compound  symmetry  system  theory  remark  result
baddeleyite-type hafnium oxide  -  interstitial lithium atom, charge 0, spin 1/2, about C1 symmetry, nucleus: O with 4 Hf at 2.13 to 2.25 Å, 3.82 Å from the atom with the most spin  HSE06  this charge is never the stable one  ¹⁷O hyperfine coupling (Axx + Ayy + Azz)/3 -3.02 MHz; anisotropic part b of the ¹⁷O hyperfine interaction (A∥ = a_iso + 2b) -3.62 MHz; ¹⁷O NQCC -0.81 MHz; asymmetry parameter η 0.33; spin-up minus spin-down electron count in the atom's Voronoi cell 0.046 electrons; Np↑ − Np↓ in the atom's PAW sphere 0.012 electrons
α-quartz silica  P3_221  interstitial platinum atom, charge -1, spin 1/2, about C1 symmetry, nucleus: O with 2 Si at 1.60 to 1.63 Å, 3.17 Å from the atom with the most spin  DD-PBE0 on HSE06 geometries  this charge is never the stable one  ¹⁷O hyperfine coupling (Axx + Ayy + Azz)/3 -14.7 MHz; anisotropic part b of the ¹⁷O hyperfine interaction (A∥ = a_iso + 2b) -2.24 MHz; ¹⁷O NQCC -5.70 MHz; spin-up minus spin-down electron count in the atom's Voronoi cell 0.021 electrons